Formula	Symmetry	Case	Functional	Lowest zone-center optical phonon frequency (negative if imaginary) [1/cm]
Al2PdIr2FeTi2	P-4m2, no. 115	-2% (001) biaxial strain	PBEsol	99.67
PbCsBr3	R-3c, no. 167	-3% (0001) biaxial strain	LDA	-31.28